Computed values

According to r2SCAN+rVV10, Rb3TbAc2Se6 (space group C2/m) (remark: 4f levels left out) has an energy above hull of 13 meV/atom, a density of 5.46 g/cm³ and a formation energy with spin-orbit coupling of -2.050 eV/atom.
At the r²SCAN level, RaBi2F12 (space group P1) shows an energy above hull of 0.0 meV/atom, a cohesive energy of 3.56 eV/atom, a density of 5.71 g/cm³ and a formation energy with spin-orbit coupling of -2.381 eV/atom.